Simulation summary

compound & symmetry & case & functional & remark & result \\
\hline
CuNiSbS3 & P212121 & - & B3PW91 & - & calculated band gap E$_g$ 1.75 eV \\
As2STe2 & P2/m & on the lattice of Sb2STe2 & BEEF-vdW & doubtful: the gap is so narrow that the bands may be crossed or inverted & calculated direct band gap 0.468 eV \\
Mn2V3Pt2Ni3 & P4/mmm & - & r²SCAN & doubtful & enthalpy of formation -0.33 eV atom⁻¹ \\
trigonal AgFeTaO$_6$ & P312, no. 149 & - & PBEsol & - & V/N 11.2 Å³/atom \\